DFT results

When orthorhombic B₆Ca₃Co₇Ni₂ [Cmmm] is calculated with r2SCAN, the formation energy from the elements is -0.2 eV atom⁻¹.